Crystal & Symmetry & System & measured & Theory & Lowest optical phonon frequency at Γ (imaginary shown as negative) [cm^-1] & Orientationally averaged electronic relative permittivity ε$_{r}$,∞ & Long-wavelength index of refraction (isotropic average) \\
\hline
Ge$_{2}$N$_{2}$O & No. 36 & +1.6% biaxial strain in the (001) plane & Ge2N2O (phase not stated): refractive index = 1.8 (film, GeO2 layer nitrided by long ammonia anneal) & r²SCAN & 144.9 & 3.831 & 1.957 \\